{"compound": "AlGa3In2N6", "space_group": "Cm, monoclinic", "system": "+1.5% biaxial strain in (100), no Poisson relaxation", "method": "DFT-PBEsol", "average nearest-neighbour interatomic distance [Å]": 1.963, "minimum distance from In to its nearest neighbors [Å]": 2.101, "longest In–neighbour distance in the first coordination sphere [Å]": 2.192}